## OH-covered monoclinic HfO₂(1̄11) (2.3 terminal OH nm⁻², 2.3 bridging OH nm⁻²), band of the O-H stretch of hydrogen-bonded OH bonded to two Hf (the highest in wavenumber of 3 such; one mode per cell) at the reacting site after the step (O)2HfCl2* + H2O → (O)2HfCl(OH)* + HCl (earlier: HfCl4 binds at O-H and loses Cl as HCl, then the grafted group loses Cl as HCl to another O-H), 1.3 nm² cell
r²SCAN+rVV10 results
remark: not checked against measurements; the product may have lower forms
IR intensity per cell with the field normal to the surface: 14 km/mol

## Al1 Ru1 in Pm3̄m, in shear on (110) along [001], other stresses relaxed
DFT-r2SCAN results
initial shear modulus: 134 GPa

## the Σ31 (651)[-111] symmetric tilt grain boundary in fcc Al
r²SCAN + Landauer transport results
remark: this method missed its lab check
RA: 0.326 fΩ m²
average probability of electron reflection: 30.9 %
area-normalised Landauer conductance, G/A: 0.9481 ×10¹⁵ S/m²

## gaseous SnF3⁺, singlet, cation of: tin trifluoride
ωB97X-D3(BJ) results
harmonic wavenumber of normal mode 1 of 6 in order of increasing frequency: 139 1/cm
harmonic wavenumber of normal mode 2 of 6 in order of increasing frequency: 144 1/cm
harmonic wavenumber of normal mode 3 of 6 in order of increasing frequency: 157 1/cm
harmonic wavenumber of normal mode 4 of 6 in order of increasing frequency: 705 1/cm
harmonic wavenumber of normal mode 5 of 6 in order of increasing frequency: 766 1/cm
harmonic wavenumber of normal mode 6 of 6 in order of increasing frequency: 767 1/cm

## outward hopping of C atoms at the CoSi(100) surface with Co/Si termination, 1.3 C atoms/nm², from its most stable site 2.15 to 4.3 Å deep to that up to 2.15 Å deep
RPBE on rescaled rev-vdW-DF2 geometries results
remark: not checked against measurements
overall energy barrier without zero-point correction: 0.38 eV

## amorphous ternary oxide containing indium and gallium in a mole ratio of 3 to 1, O atom (bonded to 3 In; 2.96 Å from the defect) at an O vacancy holding one H (charge -1; as H on metal; the missing O was bonded to 3 In and 1 Ga; nearest metals Ga at 1.3 Å, In at 1.7 Å, In at 2.6 Å, In at 2.6 Å and In at 3.7 Å)
HSE06 on r²SCAN geometries results
remark: such values missed their lab check; a learned potential made the glass; metals trap two of the electrons, and in HSE06 such forms are almost never as stable as charge +1
oxygen-17 quadrupolar coupling C_Q: 5.02 MHz

## N on O's site in amorphous In-Ga-Zn oxide (In:Ga:Zn = 2:2:1), at an O site originally bonded to Ga at 1.85 Å, Ga at 1.86 Å, In at 2.25 Å
DFT-HSE06 results
remark: a learned potential made the glass; not checked against measurements, and a related check on crystals missed; a single hole may be bound too weakly; one site in one model
effective U of the defect: 0.60 eV

## polar orthorhombic (Pca21) Hf0.5Zr0.5O2 with Ce on 6.25% of the cation sites, (001) film at -3% biaxial strain, one quasi-random Hf15Zr15Ce2O64 cell, uniform polarization reversal through the tetragonal structure
r²SCAN+rVV10 results
remark: this method missed its lab check; real films switch at far lower fields
intrinsic Ec from the steepest slope of the path (forward): 13.4 MV/cm
ideal coercive field from the steepest point of the switching energy profile, backward: 12.9 MV/cm

## amorphous ternary oxide containing indium and gallium in a mole ratio of 1 to 2, O atom (bonded to 3 Ga; 3.10 Å from the defect) at an O vacancy (charge +2; the missing O was bonded to 1 In and 2 Ga; nearest metals Ga at 1.7 Å, Ga at 1.9 Å, In at 2.2 Å, In at 3.2 Å and Ga at 3.5 Å)
LAK on r²SCAN geometries results
remark: such values missed their lab check; a learned potential made the glass
oxygen-17 quadrupolar coupling C_Q: 5.47 MHz

## second intermediate in the aqueous cleavage of the Si-O bond of Si(OH)3-OPO(OH)2 (a cluster model of phosphosilicate glass) by HF with H3O⁺, 3 further explicit waters, etchant at 1 mol/L, its parts already together, associative path; at this point: adduct
B3LYP-D4/C-PCM results
d(Si–O) for the bond to the leaving group: 1.775 Å
d(Si–F) of the new bond: 1.702 Å
angle θ between the newly formed bond and the bond to the leaving group (LG): 178 °

## polar orthorhombic Pca2₁ Hf₀.₅Zr₀.₅O₂ with Al on an Hf site paired with a vacant O site at the 180° domain wall on (100), with the tetragonal pattern reversed and the polar layers in register, cations ordered in planes that alternate along c, charge +1, defect at (0, 0, 0) and (-0.25, -0.25, 0.25) of the non-polar parent's cell, 3-fold O site, one defect per 51 Å² of wall
PBEsol on r²SCAN+rVV10 geometries results
remark: not checked against measurements; uncorrected for its images' field, which can attract the wall
absolute energy difference between the two domains: 0.016 eV

## Si₃N₄ on polar GaN surfaces, N atom (bonded to 2 Si at 1.60 to 1.62 Å with an angle of 144°; 2.8 Å from the defect's centre; 3.5 Å into the amorphous Si3N4 from the interface at the Ga face (0001) of GaN) at an N vacancy (charge -1; 5.1 Å into the amorphous Si3N4 from the interface at the Ga face (0001) of GaN) in a stack
r²SCAN ΔSCF on HSE06 geometries results
remark: atoms' shifts narrowly missed their lab check; one small model of the interface; includes a wider rearrangement of the stack; includes this model's interface dipole
N 1s XPS peak shift towards higher binding energy from the mean peak position inside defect-free GaN: -2.41 eV

## rutile-structured TiO₂ with Ti-site co-substitution of 1 Nd and 1 Ta per 8-f.u. supercell, lowest arrangement found, stress-free, space group P1, the ideal rutile cell's axes a ≤ b
DFT (LDA) results
remark: not checked against measurements; functionals give different forms of the rutile cell; the cell is polar, so this may be a frozen ferroelectric's response; undoped rutile TiO2 comes out much too soft; includes local shifts around the defects
ionic polarisation using formal charges: 11.9 μC/cm2

## amorphous Al₂O₃ film surface with an areal OH density of 7.2/nm², reaction MoCl5 → MoCl4* + Cl* at a full inhibitor layer of (dimethylamino)dimethyl(octyl)silane (bound by SiMe2(nOct)(NMe2) + H* → SiC10H23* + C2H7N; 2.7 per nm²), less one molecule per cell,, 1.11 nm² cell, gas at 10 Pa
transition-state theory on r²SCAN+rVV10 results
remark: not checked against measurements; energies may be too low, as the slab itself rearranged; from a constrained structure, not a true saddle; one patch of a glass that a learned potential made; the slab has a lower form; the top may be a constrained point on the way into the layer; with estimated vibrations
log10 A (s⁻¹), reaction from the adsorbed state, 400 °C: 11.0
log10 of the rate constant from the adsorbed state in s⁻¹ at 400 °C: 9.3

## Be-doped rock-salt MgO (4 Be replacing Mg in 16 formula units), one quasi-random cell, (111) film at 0% biaxial strain, space group P1, pseudocubic axes a ≤ b ≤ c
PBEsol on r²SCAN+rVV10 geometries results
remark: this method missed its lab check; for one orientation of the dopants
ε∞ along a: 3.17
b-axis optical permittivity: 3.18
ε∞ along c: 3.17

## ZnF₂ (bulk) in P42/mnm, etch reaction ZnF2(s) + H2(g) → ZnHF(g) + HF(g)
r²SCAN+rVV10 results
energy of the overall reaction per atom removed: 3.10 eV

## gas-phase dissociation TiCl3(StBu) → TiCl2(StBu) + Cl
PBE0-D3(BJ)//ωB97X-D3(BJ) results
remark: not checked against measurements
BDE at 0 K: 3.89 eV

## GaN(0001) slab in which three of every four top gallium atoms carry OH and the fourth carries H₂O, reaction OH* + aniline → NHPh* + H2O, 1.05 nm² cell, gas at 10 Pa
transition-state theory on optB88-vdW//r²SCAN+rVV10 results
remark: not checked against measurements; other bonds change too; the polar slab has an unscreened field; the slab has a lower form
Arrhenius-form activation energy for release of the gaseous product from the surface at 250 °C: 0.64 eV
common logarithm of k_des in s⁻¹ for the volatile product at 250 °C: 10.4

## gas-phase dissociation Se(SiMe3)⁻ → Se⁻ + SiMe3
ωB97M-V//ωB97X-D3(BJ) results
remark: not checked against measurements
reaction energy for dissociation at 0 K: 3.91 eV

## gas-phase electron-impact dissociative ionization Zn(O₂CH) + e⁻ → O₂CH⁺ (rearranged) + Zn + 2e⁻
ωB97M-V//ωB97X-D3(BJ) results
remark: not checked against measurements
thermodynamic threshold energy at 0 K: 9.61 eV

## otherwise bare GaP(001)-(2×4) with surface heterodimers, reaction H* → H(g) (desorption of a radical) at a surface Ga atom, a neighbouring P bears nothing, 2.36 nm² cell
r²SCAN+rVV10 results
length of the Ga-H bond before it breaks: 1.55 Å

## Si(110) with a monolayer of H (one on each outermost Si atom), etch step (*Si)(*SiH)SiF2 + HCl(g) → (*Si)SiClF2 + *SiH2 (HCl breaking the Si-Si chain bond; once the site has reacted with 1 HF), 1.25 nm² cell
r²SCAN+rVV10 results
remark: its k-points omit Γ, so the gap may be too wide
calculated pre-reaction bandgap of the thin slab with surface states: 2.05 eV
calculated transition-state bandgap of the thin slab with surface states: 1.93 eV
calculated thin-slab energy gap with the products still on the surface, taking surface states into account: 1.90 eV

## Co(EtCp)2 adsorbed on Co(0001)
rev-vdW-DF2 results
shortest C-Co distance (adsorbate C, surface Co): 2.17 Å
shortest H-Co distance (adsorbate H, surface Co): 1.84 Å
longest carbon-carbon bond length in the adsorbate: 1.53 Å
longest intra-adsorbate Co-C bond length: 2.23 Å

## wurtzite-structure ZnO with 25% of its cation sites occupied by Be, (0001) film at +2% biaxial strain, one quasi-random Zn36Be12O48 cell
DFT-PBEsol results
remark: not checked against measurements
lattice parameter a: 3.154 Å
lattice constant c: 4.901 Å